First-principles data

Task: estimate the r2SCAN result for Sr2CuO2Cl in R-3m.
Answer: lattice contribution to the thermal conductivity at 300 K, maximized over direction (Boltzmann equation, r2SCAN functional) 4.88 W/(m·K)

Q: What does r2SCAN+U give for Cu6Mn9O20 in C2/m?
A: The enthalpy of formation is -1.57 eV per atom.

Q: What does MPB, on r2SCAN with the gap of HSE06 give for bixbyite In2O3 in Ia-3?
A: The min. pitch of two adjacent waveguides operating at 633 nm is 1108 nm.

Q: What does r2SCAN+U give for nickel(II) metavanadate in #14?
A: The mass density is 4.65 g/cm³ and the energy above the convex hull of competing phases is 29 meV atom⁻¹.

Task: estimate the Meep, on r2SCAN result for VNb3S6 in #182.
Answer: polarization extinction ratio (PER) of the wire grid at 365 nm 25.4 dB and wire-grid polarizer transmittance at 365 nm 67 %

Q: What does r2SCAN+rVV10 give for Ni2Se3 in #163?
A: The shear modulus μ is 38 GPa and the Young's modulus of elasticity is 98 GPa.

Q: What does AMSET without the carriers' screening of phonons (r2SCAN's bands fitted to HSE06's, with spin-orbit coupling) give for Cu2SiTe3 in #9 (temperature: 600, bands: hse06, carriers: holes, doping: 19)?
A: The relative contribution of polar optical phonons to hole scattering in the pure crystal at 600 K is 79 %, the polar optical phonon scattering rate of holes in the pure crystal at 600 K is 12.6 per ps, the hole conductivity σ_p from AMSET (10¹⁹ holes/cm³, 600 K) is 259 S/cm and the Seebeck coefficient calculated with AMSET at 600 K and a hole concentration of 10¹⁹ cm⁻³ is 304 μV K⁻¹.

Task: estimate the r2SCAN result for 1T-titanium(IV) telluride in #164.
Answer: second-largest principal plasma energy ħω_p as a fraction of the largest 1, solar absorptance α_s (flat surface) 54 %, light transmittance τ_v of a layer of thickness 10 nm under daylight illumination 42 %, −Re(ε)/Im(ε) at a wavelength of 633 nm 0.00, reflectance R at λ = 633 nm 35 % and difference in %R between polarizations (λ = 633 nm) 1 points